DFT results

compound  system  theory  remark  proportion of the band due to the named motion [%]
amorphous InGaZnO4 surface carrying 6.9 × 10¹⁴ OH/cm²  band of the bend of OH bonded to Ga and In (mixed with the antisymmetric deformation of SiH3 bonded to O; umbrella of SiH3 bonded to O; the higher in wavenumber of 2 such; one mode per cell) at the reacting site after the step O-H* + SiH3(NiPr2) → O-SiH3* + HNiPr2, 1.2 nm² surface cell  r2SCAN+rVV10  one small patch, and a learned potential made the glass; the product may have lower forms  54
α-cristobalite SiO2(101) with 4.9 single silanols per nm²  band of the scissor of CH2 bonded to two C (one mode per cell) at the reacting site before the step O-Ru(EtCp)* + N2H4 → O-Ru(NHNH2)* + EtCpH (earlier: Ru(EtCp)(dmpd) binds at O-H and loses dmpd as Hdmpd; dmpd = 2,4-dimethylpentadienyl), 1.6 nm² cell  r2SCAN+rVV10  -  73
hydroxylated monoclinic HfO2(-111) slab carrying 2.3 bridging and 2.3 terminal OH groups per square nanometer  band of the skeletal bend at C bonded to Mo and O (mixed with the skeletal bend at Mo bonded to five C and O; skeletal bend at O bonded to C and Hf; the 4th highest in wavenumber of 4 such; one mode per cell) at the reacting site after the step Mo(CO)6 → Mo(CO)5* + CO, 1.3 nm² surface cell  r2SCAN+rVV10  the product may have lower forms  35
clean Mo(110) surface  band of the skeletal bend at N bonded to two C and two Mo (the higher in wavenumber of 2 such; one mode per cell) at the reacting site after the step NMe2* → MeN=CH2* + H* (earlier: NMe2 is adsorbed alone), 1.1 nm² surface cell  r2SCAN+rVV10  the product may have lower forms  30
clean Ru(0001) surface  band of the skeletal bend at CH bonded to two C and Ru (mixed with the bend of CH bonded to two C and Ru; skeletal bend at Ru bonded to two C and 9 Ru; the higher in wavenumber of 2 such; one mode per cell) at the reacting site after the step C5H5* → C5H4* + H* (earlier: Cp is adsorbed alone), 1.0 nm² surface cell  r2SCAN+rVV10  the product may have lower forms  55